DFT results

wurtzite AlN with B on 4.17% of the cation sites, (0001) film at -2% biaxial strain, one quasi-random Al46B2N48 cell, single domain by DFT-PBEsol (remark: not checked against measurements) -> C11 424 GPa, C12 168 GPa, C13 112 GPa, C33 419 GPa, C44 105 GPa
Tc + Bi system (two neutral atoms in free space), lowest-energy state found, with respect to the isolated atoms by scalar-relativistic ωB97M-V (remark: not checked against measurements; lacks spin-orbit coupling, which matters here) -> interaction energy at a separation of 2 Å 2.474 eV, interaction energy at a separation of 2.2 Å -0.430 eV, interaction energy at a separation of 2.4 Å -1.457 eV
N dangling bond (backed by two Si) with added H near the interface of nitrided SiO2 on Si0.75Ge0.25(110) strained to Si, 0.2 Å deep in Si₀.₇₅Ge₀.₂₅, measured from interface 2 by DFT-r2SCAN (remark: one site in one model; the defect moves or rebonds away from this site; a lower structure may be missing; the same calculation in HSE06 missed its lab check) -> energy required to remove the H atom to a free neutral atom at fixed defect charge 0 3.37 eV, binding energy with respect to free atomic hydrogen (positive if favorable) for a Fermi level at the Si₀.₇₅Ge₀.₂₅ valence band edge 3.24 eV, hydrogen binding energy referenced to the isolated atom (Fermi energy at the center of the Si₀.₇₅Ge₀.₂₅ bandgap, positive if favorable) 3.37 eV, H binding energy relative to the gas-phase atom (positive when bound, electron chemical potential at the Si₀.₇₅Ge₀.₂₅ CBM) 3.37 eV
LuRuGe (Pnma), DFT-r2SCAN optimised structure, b0 < a0 < c0 by HSE06 + Boltzmann transport with a constant mean free path (remark: the same calculation in r2SCAN missed its lab check; so anisotropic that a polycrystal's value can lie far from the mean) -> nH(295 K) from the magnitude of the mean Hall coefficient 1.08 ×10²² cm⁻³, Hall mobility at 295 K divided by the mean free path in nm 3.80 cm²/(V s)
one Au atom adsorbed on a freestanding 1H-MoS₂ monolayer bearing one upper-surface V_S, at 6% biaxial tension by HSE06+rVV10 on r²SCAN+rVV10 geometries (remark: not checked against measurements; from below, a trap on the path costs more to leave; the highest hop lies on one face, not in the crossing; assumes that the spin changes freely; leaving the opening costs more) -> activation energy for passing through the sheet from above, starting from the landing site 2.32 eV, out-of-plane diffusion barrier across the sheet from the bottom side, from the landing site 0.33 eV
dissociation of adsorbed H₂O into adsorbed OH and H on Si/Ti-terminated C54 TiSi₂(131) (a < b < c setting) by harmonic transition-state theory on rev-vdW-DF2 (remark: this method missed its lab check on barriers) -> log10 of the forward rate coefficient in s⁻¹ at 200 °C 9.0, log10 of the forward rate coefficient in s⁻¹ at 300 °C 9.6, log10 of the forward rate coefficient in s⁻¹ at 400 °C 10.0, log10(k_rev/s⁻¹) at 300 °C, per site at unit coverages 2.7, log10 γ at 300 °C, γ = reaction probability per gas-surface collision 0.0
splitting of Si(OH)₂F–CH₃ (a cluster mimicking low-k organosilica) at the Si–C bond by HF₂⁻ under aqueous conditions, direct reaction in 1 M etchant without forming an adduct, 3 extra explicit solvent waters by LC-ωPBE-D3(BJ)/SMD//B3LYP-D4 (remark: this method missed its lab check) -> Gibbs free energy barrier at 25 °C (largest rise from the reactants or any preceding minimum) 150.1 kJ mol⁻¹, log10 of the Eyring rate constant per bond (s⁻¹) at 25 °C and 1 M etchant -13.5
P21/c Hf₀.₇₅Zr₀.₂₅O₂, unstressed, disorder represented by a single Hf₂₄Zr₈O₆₄ quasirandom cell by DFT-HSE06 -> calculated electronic band gap 5.54 eV
Cu (copper) (Fm3̄m), cleavage along a (111) plane doped with Nb at Cu sites, Nb areal density 4.52 nm⁻², i.e. 1 per 4 in-plane primitive cells, uncharged cell, interlayer spacing 2.06 Å at the cut by DFT-r2SCAN -> traction at a rigid opening displacement of 0.25 Å 18.1 GPa, traction at a rigid opening displacement of 0.45 Å 22.0 GPa, traction at a rigid opening displacement of 0.5 Å 22.0 GPa, traction at a rigid opening displacement of 0.65 Å 21.2 GPa, traction at a rigid opening displacement of 0.9 Å 18.0 GPa, traction at a rigid opening displacement of 1.4 Å 10.6 GPa
Rh₃P₂ (P4̄m2), after r2SCAN structural relaxation by r²SCAN + SOC (remark: the lattice has imaginary phonons at 295 K in one or more functionals) -> Sharvin conductance per unit area through the (001) plane 0.531 ×10¹⁵ S/m², Sharvin conductance per unit area through the (100) plane 0.481 ×10¹⁵ S/m², Sharvin conductance per unit area through the (110) plane 0.460 ×10¹⁵ S/m², Sharvin conductance per unit area through the (101) plane 0.475 ×10¹⁵ S/m², Sharvin conductance per unit area through the (111) plane 0.462 ×10¹⁵ S/m²
α-cristobalite SiO2(101) with 4.9 NH2 per nm², reaction N-H* + SiCl4 → N-SiCl3* + HCl (first ligand exchange), 1.63 nm² cell by transition-state theory on HSE06-D3(BJ)//r²SCAN+rVV10 (remark: r2SCAN+rVV10 missed its lab check on barriers; the surface is metastable, as it has a lower form) -> common logarithm of the rate coefficient in s⁻¹ for reaction from the adsorbed state at T = 300 °C 10.7, common logarithm of the rate coefficient in s⁻¹ for reaction from the adsorbed state at T = 400 °C 11.0
HI on O/Ru(0001) at an O precoverage of 11.8 atoms/nm², slab cell with a surface area of 1.02 nm² by r²SCAN+rVV10//rev-vdW-DF2 (remark: the same calculation in rev-vdW-DF2 missed its lab check on clean surfaces; an adsorbed state may be short-lived) -> change in adsorption energy relative to the clean surface (positive = weaker binding) 0.18 eV
bare Mo(110), MoO2Cl2 adsorbed on a full inhibitor layer of butylamine (bound by BuNH2 → C4H10N* + ½ H2; 5.9 per nm²), 1.54 nm² cell by r²SCAN+rVV10 (remark: not checked against measurements; it binds more strongly between the inhibitors; the adsorbed precursor is ionized, so this holds only at about one per cell) -> ΔE_ads for the molecularly adsorbed state (negative = stable) -0.73 eV
beta-silicon nitride (P6₃/m), C-for-Si substitution paired with a Ge-for-Si substitution, charge 0, Cs symmetry, local vibrational mode: the highest of 4, mostly of atoms other than the defect's C, in a phonon gap by DFT-r2SCAN (remark: its lab check passed, but had no case like this) -> Δω_harm (¹²C→¹³C at defect C) -0.7 cm^-1, harmonic ¹⁴N → ¹⁵N isotope shift for an N atom 1.56 Å from the defect C atom -8.2 cm^-1
H_i defect in amorphous In-Ga-Zn oxide, cation ratio In:Ga:Zn = 4:1:1 by r²SCAN + transition-state theory (remark: a learned potential made the glass; the activation energy is too high, to judge by measurements) -> σEa of the defect diffusion coefficient over samples, charge +1, 100 to 400 °C 0.18 eV
gas-phase reaction BHF2 → BF2 + H by a collision-limit estimate on ωB97M(2)//PBE0-D3(BJ) (remark: not checked against measurements) -> log10 of an upper bound on the high-pressure rate constant in s⁻¹ at 200 °C -33.4, log10 of an upper bound on the high-pressure rate constant in s⁻¹ at 300 °C -24.6, log10 of an upper bound on the high-pressure rate constant in s⁻¹ at 400 °C -18.4
gas-phase dissociative electron attachment e⁻ + SiF3(SMe) → SiF2(SMe) + F⁻ by r²SCAN-D4//ωB97X-D3(BJ) (remark: not checked against measurements) -> thermodynamic threshold (T = 0 K) 3.40 eV
gas-phase ion-pair formation e⁻ + CoCp(NH3) → CoCp⁻ + NH3⁺ + e⁻ by ωB97M-V//ωB97X-D3(BJ) (remark: not checked against measurements; a structure keeps a stray imaginary mode) -> thermodynamic threshold (T = 0 K) 10.75 eV
amorphous HfO₂ film surface with an areal OH density of 6.7/nm², (cyclopentadienyl)tris(dimethylamido)hafnium adsorbed on a full inhibitor layer of 3-hexyne (bound by hexyne + H* → C6H11*; 2.5 per nm²), in-plane cell area 1.19 nm² by transition-state theory on ωB97M-V//r²SCAN+rVV10 (remark: not checked against measurements; one patch of a glass that a learned potential made; with estimated vibrations) -> Arrhenius activation energy Ea,des for desorption of the intact molecule, T = 250 °C 0.77 eV, log10 of the molecular desorption rate constant in s⁻¹ at 150 °C 9.9, log10 of the molecular desorption rate constant in s⁻¹ at 250 °C 11.7, log10 of the molecular desorption rate constant in s⁻¹ at 350 °C 12.9
non-crystalline Mo₆₅P₃₅, melt-quench model, fixed atomic positions by PBEsol + Kubo-Greenwood (remark: the same calculation in r2SCAN missed its lab check on glasses; a learned potential made the glass) -> residual electrical resistivity ρ_res 148 uOhm cm
gas-phase reaction AlH2I → AlH + HI by transition-state theory on r²SCAN-D4//ωB97M-V (remark: not checked against measurements; the saddle lies below the separated products) -> log10 of the HPL rate constant k∞ in s⁻¹ at 200 °C -15.1, log10 of the HPL rate constant k∞ in s⁻¹ at 300 °C -9.7, log10 of the HPL rate constant k∞ in s⁻¹ at 400 °C -5.9
a-InGaZnO₄:O_i, at a site where it rests at charge 0 as a peroxide ion, with O bonded to Ga at 2.05 Å, and O bonded to In at 2.15 Å, In at 2.21 Å, In at 2.65 Å by DFT-r2SCAN (remark: a learned potential made the glass; not checked against measurements, and a related check on crystals missed; one site in one model) -> (0/−2) defect level above the top of the valence band 0.79 eV
substitutional vanadium (V_W) in free-standing ML 2H-WS₂ at 4% tensile biaxial strain by DFT-HSE06 (remark: such sites, shapes and spins missed their lab check) -> total magnetic moment (spin only) in charge state +1 0.0 μ_B, nearest-neighbor V–S distance in charge state +1 2.38 Å, total magnetic moment (spin only) in charge state 0 1 μ_B, nearest-neighbor V–S distance in charge state 0 2.42 Å, Bader (QTAIM) charge of the V atom, q = 0 1.47 e, total magnetic moment (spin only) in charge state -1 0.0 μ_B
the aqueous equilibrium [Fe(C6H4O2)(H2O)4]⁺ ⇌ [Fe(C6H4O2)(OH)(H2O)3] + H⁺, ligand, in any protonation state: catecholate by PBE0-D3(BJ)/SMD//B3LYP-D4 with 12 explicit outer waters (remark: the same calculation in ωB97M-V/SMD missed its lab check; the method's mean absolute error on like measurements is 2.2 log units; a ligand is largely a radical, so the oxidation state is only formal) -> acidity constant pK_a at 25 °C 6.5
Si(100)(2×1) with H–Si–Si–H dimers after taking up 0.8 × 10¹⁴ HCl/cm², recoil ejection of H from the surface, PKA: H with 1 H–Si bond to the surface, depth from topmost atom: 0.49 Å, E_PKA = 3.693 eV, direction: outward normal, cell: 1.18 nm², temperature: 0 K, one trajectory by r²SCAN molecular dynamics -> maximum force opposing ejection of the H atom 2.92 eV/Å, displacement of H along the outward surface normal at the maximum restoring force 0.53 Å, polar ejection angle θ as the H clears the surface 25 deg, kinetic energy of H parallel to the surface at the moment of escape 0.04 eV, slab kinetic energy as the H atom clears the surface 0.03 eV, maximum atomic displacement in the slab as the H atom clears the surface 0.07 Å
wz-AlN:Ca,Ti with 8.33% Ca and 8.33% Ti as percentages of all cation sites, unstressed, disorder represented by a single Al₄₀Ca₄Ti₄N₄₈ quasirandom cell by DFT-PBEsol (remark: not checked against measurements) -> a 3.187 Å, cell parameter c 5.020 Å
Hf + Bi system (two neutral atoms in free space), lowest-energy state found, classical scattering from the repulsive branch, Bi incident on Hf at rest, as a function of laboratory energy by scalar-relativistic r²SCAN (remark: not checked against measurements) -> Sn(E = 217 eV) 653 eV Å², Sn(E = 651 eV) 1270 eV Å², Sn(E = 2171 eV) 2470 eV Å², Sn(E = 6512 eV) 4310 eV Å²
rock-salt MgO with 2 Be for Mg in 16 formula units, one quasi-random cell, (001) film clamped to the lattice of VN, space group P1, pseudocubic axes a ≤ b, single domain at 0 K and fixed strain by DFT-PBEsol (remark: the same calculation in r2SCAN+rVV10 missed its lab check; r2SCAN+rVV10 misses the rise in permittivity seen in real (Be,Mg)O films) -> mean static relative permittivity 11.0, out-of-plane static dielectric constant 13.2, static κ along the a axis 9.04, static permittivity εb 10.8, static dielectric tensor component εcc 13.2
amorphous Al₂O₃ film surface with an areal OH density of 7.2/nm², trimethylaluminium adsorbed on a full inhibitor layer of bis(dimethylamino)dimethylsilane (bound by SiMe2(NMe2)2 + H* → SiC4H12N* + C2H7N; 1.8 per nm²), less one molecule per cell,, in-plane cell area 1.11 nm² by optB88-vdW//r²SCAN+rVV10 (remark: not checked against measurements; includes a rearrangement of the surface; one patch of a glass that a learned potential made; the slab has a lower form) -> ΔE_ads for the molecularly adsorbed state (negative = stable) -1.75 eV
excess carbon atom in a-WSi₂, in one cell, at the most stable site, with nearby atoms Si 1.87, Si 1.93, Si 1.98, Si 1.99, Si 1.99 Å away, without zero-point energy by DFT-r2SCAN (remark: not checked against measurements; a learned potential made the glass) -> solution energy at the most stable site (per atom, from diamond) 0.65 eV
inward O diffusion at Al-terminated θ-CuAl₂(001), O coverage 1.4 atoms/nm², from the most stable surface site to the most stable subsurface site up to 2.15 Å deep by BEEF-vdW + harmonic transition-state theory on rescaled rev-vdW-DF2 geometries and vibrations (remark: not checked against measurements) -> common logarithm of the first-order rate constant (s⁻¹) at 200 °C -5.6, common logarithm of the first-order rate constant (s⁻¹) at 300 °C -2.4, common logarithm of the first-order rate constant (s⁻¹) at 400 °C -0.1
germanium (100) surface, 2×1 dimer reconstruction, with one hydrogen atom on each dimer atom, reaction Ge-H* + SiH2Cl2 → Ge-Cl* + SiH3Cl, 1.28 nm² slab cell, gas phase at 10 Pa by transition-state theory on ωB97M-V//r²SCAN+rVV10 (remark: r2SCAN+rVV10 missed its lab check on sticking probabilities) -> Arrhenius activation energy for reaction from the adsorbed state (250 °C) 1.56 eV, log10 of the forward rate constant from the adsorbed state (s⁻¹) at 250 °C -2.7, log10 kr (reverse reaction, kr in s⁻¹) at 250 °C -0.5, log10 of the reactive sticking probability at 250 °C -15.5